DFT results

## Ti4HfMnN5 [No. 129]
r²SCAN results
shear modulus G: 171 GPa
Young modulus: 411 GPa